Calculated properties

Within scalar-relativistic r²SCAN, the isolated neutral Mg–Zr diatomic system (state: lowest found, ratio: interaction energy / unscreened nuclear repulsion energy) (remark: not checked against measurements) is found to have a screening function (0.2 Å apart) of 0.262, a screening function (0.25 Å apart) of 0.203, a screening function (0.3 Å apart) of 0.159, a screening function (0.35 Å apart) of 0.127, a screening function (0.4 Å apart) of 0.104 and a screening function (0.45 Å apart) of 0.0861.
Within scalar-relativistic r²SCAN, the isolated neutral Xe–Ir diatomic system (state: lowest found, ratio: interaction energy / unscreened nuclear repulsion energy) (remark: not checked against measurements; lacks spin-orbit coupling, which matters here) is found to have a screening function (2 Å apart) of 0.000111, a screening function (2.2 Å apart) of 3.36e-05, a screening function (2.4 Å apart) of 1.13e-05, a screening function (2.6 Å apart) of 1.18e-06 and a screening function (2.8 Å apart) of -6.4e-06.
the isolated neutral Ar–I diatomic system (state: lowest found, ratio: interaction energy / unscreened nuclear repulsion energy) was studied in scalar-relativistic r²SCAN (remark: not checked against measurements), where its screening function (3.25 Å apart) equals 2.65e-06 and its screening function (3.5 Å apart) equals -4.14e-06.
Within scalar-relativistic r²SCAN, the isolated neutral C–Te diatomic system (state: lowest found, ratio: interaction energy / unscreened nuclear repulsion energy) (remark: not checked against measurements) is found to have a screening function (1.6 Å apart) of -0.000917 and a screening function (1.8 Å apart) of -0.00185.
the isolated neutral B–Ba diatomic system (state: lowest found, ratio: interaction energy / unscreened nuclear repulsion energy) was studied in scalar-relativistic r²SCAN (remark: not checked against measurements), where its screening function (0.45 Å apart) equals 0.0911, its screening function (0.5 Å apart) equals 0.0760, its screening function (0.6 Å apart) equals 0.0531, its screening function (0.7 Å apart) equals 0.0379, its screening function (0.8 Å apart) equals 0.0280 and its screening function (0.9 Å apart) equals 0.0210.
Within scalar-relativistic r²SCAN, an isolated pair of neutral B atoms (lowest electronic state found, the interaction energy over the bare nuclei's repulsion) (remark: not checked against measurements) is found to have a screening function (0.6 Å apart) of 0.0868, a screening function (0.7 Å apart) of 0.0664, a screening function (0.8 Å apart) of 0.0491, a screening function (0.9 Å apart) of 0.0339, a screening function (1 Å apart) of 0.0202 and a screening function (1.1 Å apart) of 0.00689.
Within scalar-relativistic r²SCAN, the isolated neutral Al–Kr diatomic system (state: lowest found, ratio: interaction energy / unscreened nuclear repulsion energy) (remark: not checked against measurements) is found to have a screening function (3 Å apart) of 3.92e-05 and a screening function (3.25 Å apart) of 8.51e-06.
Within scalar-relativistic r²SCAN, the isolated neutral Mg–Mn diatomic system (state: lowest found, ratio: interaction energy / unscreened nuclear repulsion energy) (remark: not checked against measurements) is found to have a screening function (1.6 Å apart) of 0.00233, a screening function (1.8 Å apart) of 0.00147, a screening function (2 Å apart) of 0.000817, a screening function (2.2 Å apart) of 0.000424, a screening function (2.4 Å apart) of 0.000220 and a screening function (2.6 Å apart) of 0.000126.
Within scalar-relativistic r²SCAN, an isolated system of two neutral hafnium atoms (state: lowest found, ratio: interaction energy / unscreened nuclear repulsion energy) (remark: not checked against measurements; lacks spin-orbit coupling, which matters here) is found to have a screening function (1.1 Å apart) of 0.00227, a screening function (1.2 Å apart) of 0.00153, a screening function (1.3 Å apart) of 0.00103, a screening function (1.4 Å apart) of 0.000683, a screening function (1.5 Å apart) of 0.000437 and a screening function (1.6 Å apart) of 0.000268.
the isolated neutral Sn–Sb diatomic system (state: lowest found, ratio: interaction energy / unscreened nuclear repulsion energy) was studied in scalar-relativistic r²SCAN (remark: not checked against measurements), where its screening function (0.8 Å apart) equals 0.0159, its screening function (0.9 Å apart) equals 0.0114, its screening function (1 Å apart) equals 0.00804, its screening function (1.1 Å apart) equals 0.00562, its screening function (1.2 Å apart) equals 0.00393 and its screening function (1.3 Å apart) equals 0.00276.
the isolated neutral Li–Ar diatomic system (state: lowest found, ratio: interaction energy / unscreened nuclear repulsion energy) was studied in scalar-relativistic r²SCAN (remark: not checked against measurements), where its screening function (3.25 Å apart) equals 0.000177.
Within scalar-relativistic r²SCAN, the isolated neutral Si–Te diatomic system (state: lowest found, ratio: interaction energy / unscreened nuclear repulsion energy) (remark: not checked against measurements) is found to have a screening function (0.25 Å apart) of 0.185, a screening function (0.3 Å apart) of 0.148, a screening function (0.35 Å apart) of 0.120, a screening function (0.4 Å apart) of 0.0964, a screening function (0.45 Å apart) of 0.0785 and a screening function (0.5 Å apart) of 0.0648.
the isolated neutral Be–Ge diatomic system (state: lowest found, ratio: interaction energy / unscreened nuclear repulsion energy) was studied in scalar-relativistic r²SCAN (remark: not checked against measurements), where its screening function (1.4 Å apart) equals 0.00390, its screening function (1.5 Å apart) equals 0.00221, its screening function (1.6 Å apart) equals 0.000844, its screening function (1.8 Å apart) equals -0.000928 and its screening function (2 Å apart) equals -0.00178.
Within scalar-relativistic r²SCAN, the isolated neutral Mn–Cu diatomic system (state: lowest found, ratio: interaction energy / unscreened nuclear repulsion energy) (remark: not checked against measurements) is found to have a screening function (0.6 Å apart) of 0.0349, a screening function (0.7 Å apart) of 0.0228, a screening function (0.8 Å apart) of 0.0154, a screening function (0.9 Å apart) of 0.0106, a screening function (1 Å apart) of 0.00723 and a screening function (1.1 Å apart) of 0.00496.
Within scalar-relativistic r²SCAN, the isolated neutral V–Ru diatomic system (state: lowest found, ratio: interaction energy / unscreened nuclear repulsion energy) (remark: not checked against measurements) is found to have a screening function (0.25 Å apart) of 0.178, a screening function (0.3 Å apart) of 0.141, a screening function (0.35 Å apart) of 0.110, a screening function (0.4 Å apart) of 0.0874, a screening function (0.45 Å apart) of 0.0706 and a screening function (0.5 Å apart) of 0.0576.